Calculated properties

EuHgSnS4 (Ama2)
functional: r2SCAN+rVV10
magnetic moment: 0.00 μB per atom

Hf5VN6 (C2/m)
functional: r²SCAN
magnetic moment: 0.00 μB per atom

orthorhombic NbFeRuPt (Pmmm, no. 47)
functional: r²SCAN
magnetic moment: 0.67 μB per atom

tetragonal MoFe3Pt12 (P4/mmm, no. 123)
functional: r²SCAN
magnetic moment: 0.05 μB per atom

TlAmS2 (R-3m)
functional: r2SCAN+rVV10
magnetic moment: 0.00 μB per atom

monoclinic MgV3O8 (Cm, no. 8)
functional: r2SCAN+U
magnetic moment: 0.08 μB per atom

hexagonal LaY3 (P63/mmc, no. 194)
functional: r²SCAN
magnetic moment: 0.68 μB per atom

MgCoBr4 (C2/m)
functional: r2SCAN+U+rVV10
magnetic moment: 0.00 μB per atom

monoclinic Fe2Ni5Pt5 (C2/m, no. 12)
functional: r²SCAN
magnetic moment: 1.03 μB per atom

tetragonal NbPd12Au3 (P4/mmm, no. 123)
functional: r²SCAN
magnetic moment: 0.06 μB per atom

tetragonal CrRh2 (I4/mmm, no. 139)
functional: r²SCAN
magnetic moment: 0.00 μB per atom

trigonal NaBaNpBr6 (P-31c, no. 163)
functional: r2SCAN+U
magnetic moment: 0.44 μB per atom

orthorhombic Mn3B4 (Immm, no. 71)
functional: r²SCAN
magnetic moment: 1.00 μB per atom

tetragonal Hf2FeIn (P4/mmm, no. 123)
functional: r²SCAN
magnetic moment: 0.24 μB per atom

cubic NbCo4Rh (F-43m, no. 216)
functional: r²SCAN
magnetic moment: 1.21 μB per atom

Ti2Si (Pnma)
functional: r²SCAN
magnetic moment: 0.00 μB per atom

tetragonal Ti4IrSb2 (I4/mcm, no. 140)
functional: r²SCAN
magnetic moment: 0.00 μB per atom

CaCoP2O7 (P21/c)
functional: r2SCAN+U
magnetic moment: 0.00 μB per atom

HfV2 (I4122)
functional: r²SCAN
magnetic moment: 0.00 μB per atom

monoclinic Tl2MnZr2S6 (C2/m, no. 12)
functional: r2SCAN+rVV10
magnetic moment: 0.00 μB per atom

monoclinic Ba2AcNpO6 (P21/c, no. 14)
functional: r²SCAN
magnetic moment: 0.00 μB per atom

Mn3P2 (C2/m)
functional: r²SCAN
magnetic moment: 0.00 μB per atom

triclinic Ag2ZnNiF6 (P-1, no. 2)
functional: r2SCAN+U
magnetic moment: 0.00 μB per atom

orthorhombic CoIr2 (Pnma, no. 62)
functional: r²SCAN
magnetic moment: 0.00 μB per atom